DFT results

| formula | symmetry | system | theory | remark | result |
|---|---|---|---|---|---|
| dissociation of gas-phase SiF(OH)⁺ into Si(OH)⁺ and F | - | - | ωB97M-V//ωB97X-D3(BJ) | not checked against measurements | dissociation energy at 0 K 3.10 eV |
| Sc(Me-amd)3 adsorbed on Al/Sc-terminated Al3Sc(111) | - | Me-amd: N,N'-dimethylacetamidinate | RPBE//rev-vdW-DF2 | the same calculation in rev-vdW-DF2 missed its lab check | adsorption energy (negative if bound) 0.29 eV; formation energy (against Sc(s), CH4(g), NH3(g) and H2(g)) 13.17 eV |
| amorphous mixed oxide of indium, gallium and zinc in the atomic proportions 4:2:3 | - | O atom (bonded to 2 In, 1 Ga and 1 Zn; 3.44 Å from the defect) at an O vacancy (charge +2; the missing O was bonded to 2 In and 1 Zn; nearest metals Zn at 2.0 Å, In at 2.4 Å, In at 2.6 Å, In at 3.1 Å and Zn at 3.1 Å) | LAK on r2SCAN geometries | such values missed their lab check; a learned potential made the glass | quadrupole coupling C_Q of ¹⁷O -2.56 MHz |
| clean (111) surface of copper | - | reaction Ru(EtCp)(dmpd) → Ru(EtCp)* + dmpd* (Ru(EtCp)(dmpd) = (2,4-dimethylpentadienyl)(ethylcyclopentadienyl)ruthenium), 0.88 nm² cell, gas at 10 Pa | transition-state theory on rev-vdW-DF2//r2SCAN+rVV10 | this method missed its lab check on sticking probabilities; a higher saddle may lie on the way; a structure isn't fully relaxed; crowded by its periodic images; the saddle covers only part of the step; with estimated vibrations | log10 of the rate constant of the reaction from the adsorbed state in s⁻¹ (250 °C) -1.3 |
| monoclinic gallium oxide | - | Ag dopant on a Ga site, on the Ga site with 6 O neighbours at a mean 2.00 Å, net spin 1 μB at charge -1 and 0 μB at charge -2 | DD-r2SCAN + one-dimensional multiphonon theory with HSE06 coupling | depends on where the coupling is taken; such values missed their lab check badly, and real capture can be far faster | direct multiphonon capture cross-section at 300 K (electron capture at charge -1) 7.3e-17 cm² |
| CH₃Br/ε-TaN(101̄1) (N-terminated surface) | - | - | rev-vdW-DF2 | - | zero-point energy change on adsorption 0 eV; net Bader charge on the adsorbate -0.16 e; work function change on adsorption (one adsorbate per 1.12 nm²) -0.51 eV; highest harmonic wavenumber of the adsorbate 3123 cm-1 |
| Ca-Au-In compound CaAuIn | Pnma | r2SCAN structure, axes b < a < c | LAK | - | ballistic conductance per area (across the (111) plane) 0.359 ×10¹⁵ S/m² |
| bare W(110) | - | full inhibitor layer of FC6H4NH2 (bound by FC6H4NH2 → C6H5NF* + ½ H2), 1.48 nm² cell, 2.7 molecules per nm² | RPBE//r2SCAN+rVV10 | r2SCAN+rVV10 missed its lab check on layers' densities and losses | mean reaction energy per molecule -0.25 eV; reaction energy of putting back the most weakly held molecule 0.19 eV |